| Crystal | System | Theory | Remark | Result |
|---|---|---|---|---|
| bare (100) surface of MgO | ordered monolayer of the amine C10H6F17N (R-NH2 → RNH2*, R = 1H,1H,2H,2H-perfluorodecyl), 3.25 molecules per nm², 2 per cell | BEEF-vdW on rev-vdW-DF2 geometries | not checked against measurements | SAM formation energy per molecule vs the unfunctionalized surface and gas-phase precursor (negative if exothermic) -1.34 eV |
| adsorbate-free monoclinic WO3(001) surface | ordered monolayer of the carboxylic acid C7HF5O2 (R-COOH → RCOO* + H*, R = pentafluorophenyl, H* on a surface anion), 1.84 molecules per nm², 1 per cell | BEEF-vdW on rev-vdW-DF2 geometries | not checked against measurements; protons moved, so the layer isn't quite the equation's product | SAM formation energy per molecule vs the unfunctionalized surface and gas-phase precursor (negative if exothermic) -1.04 eV |
| bare GeO2(110) in the rutile structure | ordered monolayer of the amine C18H39N (R-NH2 → RNH2*, R = octadecyl), 3.74 molecules per nm², 2 per cell | optB88-vdW on rev-vdW-DF2 geometries | not checked against measurements; sensitive to the slab's thickness | SAM formation energy per molecule vs the unfunctionalized surface and gas-phase precursor (negative if exothermic) -3.61 eV |
| bare (10-10) surface of GaN | ordered monolayer of the carboxylic acid C7HF5O2 (R-COOH → RCOO* + H*, R = pentafluorophenyl, H* on a surface anion), 2.43 molecules per nm², 2 per cell | BEEF-vdW on rev-vdW-DF2 geometries | not checked against measurements | SAM formation energy per molecule vs the unfunctionalized surface and gas-phase precursor (negative if exothermic) -3.46 eV |
| bare Al(111) | ordered monolayer of the thiol C12H26S (R-SH → RS* + ½ H2, R = dodecyl), 4.15 molecules per nm², 2 per cell | optB88-vdW on rev-vdW-DF2 geometries | not checked against measurements; a thicker slab binds a little more weakly | SAM formation energy per molecule vs the unfunctionalized surface and gas-phase precursor (negative if exothermic) -2.59 eV |
| (110) face of bare molybdenum | ordered monolayer of the phosphonic acid C6H2F5O3P (R-PO(OH)2 → RPO3H* + ½ H2, R = pentafluorophenyl), 3.58 molecules per nm², 2 per cell | BEEF-vdW on rev-vdW-DF2 geometries | not checked against measurements | SAM formation energy per molecule vs the unfunctionalized surface and gas-phase precursor (negative if exothermic) -2.65 eV; work function of the unfunctionalized surface 4.78 eV |
| bare (100) surface of TiN | ordered monolayer of the carboxylic acid C12H24O3 (R-COOH → RCOO* + ½ H2, R = 11-hydroxyundecyl), 3.74 molecules per nm², 1 per cell | r2SCAN+rVV10 on rev-vdW-DF2 geometries | not checked against measurements | SAM formation energy per molecule vs the unfunctionalized surface and gas-phase precursor (negative if exothermic) -3.50 eV; work function of the unfunctionalized surface 2.80 eV |
| bare tetragonal SrTiO3(001), SrO-ended | ordered monolayer of the phosphonic acid C6H7O3P (R-PO(OH)2 → RPO3H* + H*, R = phenyl, H* on a surface anion), 2.2 molecules per nm², 2 per cell | rev-vdW-DF2 | not checked against measurements; protons moved, so the layer isn't quite the equation's product; includes a rearrangement of the surface | SAM formation energy per molecule vs the unfunctionalized surface and gas-phase precursor (negative if exothermic) -3.58 eV; energy change per unit area on reaction of the gas with the uncoated surface (negative if energy is released) -7.9 eV/nm² |
| (111) face of bare platinum | ordered monolayer of the carboxylic acid C12H25NO2 (R-COOH → RCOO* + ½ H2, R = 11-aminoundecyl), 4.28 molecules per nm², 2 per cell | optB88-vdW on rev-vdW-DF2 geometries | not checked against measurements | SAM formation energy per molecule vs the unfunctionalized surface and gas-phase precursor (negative if exothermic) -1.63 eV |
| (111) face of bare gold | ordered monolayer of the phosphonic acid C6H7O3P (R-PO(OH)2 → RPO3* + H2, R = phenyl), 4.58 molecules per nm², 2 per cell | optB88-vdW on rev-vdW-DF2 geometries | not checked against measurements; without the herringbone reconstruction | SAM formation energy per molecule vs the unfunctionalized surface and gas-phase precursor (negative if exothermic) 0.64 eV |
| bare TiO2(110) in the rutile structure | ordered monolayer of the sulfonic acid C10H5F17O3S (R-SO3H → RSO3* + H*, R = 1H,1H,2H,2H-perfluorodecyl, H* on a surface anion), 2.09 molecules per nm², 2 per cell | BEEF-vdW on rev-vdW-DF2 geometries | not checked against measurements; sensitive to the slab's thickness | SAM formation energy per molecule vs the unfunctionalized surface and gas-phase precursor (negative if exothermic) -2.46 eV |
| (111) face of bare nickel | ordered monolayer of the amine C12H27N (R-NH2 → RNH2*, R = dodecyl), 4.81 molecules per nm², 1 per cell | rev-vdW-DF2 | not checked against measurements | SAM formation energy per molecule vs the unfunctionalized surface and gas-phase precursor (negative if exothermic) -1.75 eV; energy change per unit area on reaction of the gas with the uncoated surface (negative if energy is released) -8.4 eV/nm²; work function of the unfunctionalized surface 5.36 eV |
| uncoated wurtzite-phase ZnO (10-10) | ordered monolayer of the phosphonic acid C6H2F5O3P (R-PO(OH)2 → RPO3H* + H*, R = pentafluorophenyl, H* on a surface anion), 3.98 molecules per nm², 2 per cell | r2SCAN+rVV10 on rev-vdW-DF2 geometries | not checked against measurements; protons moved, so the layer isn't quite the equation's product | SAM formation energy per molecule vs the unfunctionalized surface and gas-phase precursor (negative if exothermic) -3.62 eV |
| adsorbate-free monoclinic ZrO2(-111) surface | ordered monolayer of the alcohol C8H18O (R-OH → RO* + H*, R = octyl, H* on a surface anion), 4.51 molecules per nm², 2 per cell | rev-vdW-DF2 | not checked against measurements; protons moved, so the layer isn't quite the equation's product | SAM formation energy per molecule vs the unfunctionalized surface and gas-phase precursor (negative if exothermic) -1.81 eV; energy change per unit area on reaction of the gas with the uncoated surface (negative if energy is released) -8.2 eV/nm² |
| bare β-Ga2O3(010) | ordered monolayer of the amine C6H7N (R-NH2 → RNH2*, R = phenyl), 2.91 molecules per nm², 2 per cell | optB88-vdW on rev-vdW-DF2 geometries | not checked against measurements; the uncoated surface has a lower, rebuilt form | SAM formation energy per molecule vs the unfunctionalized surface and gas-phase precursor (negative if exothermic) -1.95 eV |
| (110) face of bare tantalum | ordered monolayer of the phosphonic acid C12H24F3O3P (R-PO(OH)2 → RPO3H* + ½ H2, R = 12,12,12-trifluorododecyl), 4.35 molecules per nm², 1 per cell | optB88-vdW on rev-vdW-DF2 geometries | not checked against measurements | SAM formation energy per molecule vs the unfunctionalized surface and gas-phase precursor (negative if exothermic) -4.59 eV |
| (0001) face of bare titanium | ordered monolayer of the thiol C6H6S (R-SH → RS* + ½ H2, R = phenyl), 4.49 molecules per nm², 2 per cell | BEEF-vdW on rev-vdW-DF2 geometries | not checked against measurements; r2SCAN+rVV10's magnetism here may be an artefact; a ring has leant over, and binds through its carbons; without spin, though the layer may be magnetic | SAM formation energy per molecule vs the unfunctionalized surface and gas-phase precursor (negative if exothermic) -2.85 eV |
| (111) face of bare rhodium | ordered monolayer of the carboxylic acid C9H18O2 (R-COOH → RCOO* + ½ H2, R = octyl), 4.6 molecules per nm², 2 per cell | optB88-vdW on rev-vdW-DF2 geometries | not checked against measurements | SAM formation energy per molecule vs the unfunctionalized surface and gas-phase precursor (negative if exothermic) -1.81 eV |
| bare WC(0001), ending in W | ordered monolayer of the phosphonic acid C18H39O3P (R-PO(OH)2 → RPO3H* + ½ H2, R = octadecyl), 4.55 molecules per nm², 1 per cell | rev-vdW-DF2 | not checked against measurements | SAM formation energy per molecule vs the unfunctionalized surface and gas-phase precursor (negative if exothermic) -4.38 eV; energy change per unit area on reaction of the gas with the uncoated surface (negative if energy is released) -20.0 eV/nm²; work function of the unfunctionalized surface 5.14 eV |
| Ge(111) with every atop Ge site capped by one H atom | ordered monolayer of the alkene C6H12 (Ge-H* + R-CH=CH2 → Ge-CH2CH2R*, R = butyl), 3.61 molecules per nm², 1 per cell | r2SCAN+rVV10 on rev-vdW-DF2 geometries | not checked against measurements | SAM formation energy per molecule vs the unfunctionalized surface and gas-phase precursor (negative if exothermic) -1.69 eV |
| bare (10-10) surface of AlN | ordered monolayer of the thiol C11H22S (R-SH → RS* + H*, R = undec-10-enyl, H* on a surface anion), 3.24 molecules per nm², 1 per cell | optB88-vdW on rev-vdW-DF2 geometries | not checked against measurements | SAM formation energy per molecule vs the unfunctionalized surface and gas-phase precursor (negative if exothermic) -4.20 eV |
| 4H-SiC(0001), with one OH on each top Si atom | ordered monolayer of the silanetriol C10H7F17O3Si (O-H* + R-Si(OH)3 → O-Si(OH)2R* + H2O, R = 1H,1H,2H,2H-perfluorodecyl), 2.44 molecules per nm², 1 per cell | BEEF-vdW on rev-vdW-DF2 geometries | not checked against measurements; on the hexagonally stacked one of this polytype's two terraces; the silanes aren't cross-linked | SAM formation energy per molecule vs the unfunctionalized surface and gas-phase precursor (negative if exothermic) -1.13 eV |
| bare (100) surface of ZrN | ordered monolayer of the phosphonic acid C8H19O3P (R-PO(OH)2 → RPO3H* + ½ H2, R = octyl), 3.82 molecules per nm², 2 per cell | r2SCAN+rVV10 on rev-vdW-DF2 geometries | not checked against measurements | SAM formation energy per molecule vs the unfunctionalized surface and gas-phase precursor (negative if exothermic) -4.76 eV; work function of the unfunctionalized surface 2.29 eV |
| bare (110) surface of RuO2 | ordered monolayer of the carboxylic acid C9H18O2 (R-COOH → RCOO* + H*, R = octyl, H* on a surface anion), 2.55 molecules per nm², 1 per cell | r2SCAN+rVV10 on rev-vdW-DF2 geometries | not checked against measurements; r2SCAN+rVV10's magnetism here may be an artefact; without spin, though the layer may be magnetic | SAM formation energy per molecule vs the unfunctionalized surface and gas-phase precursor (negative if exothermic) -3.46 eV |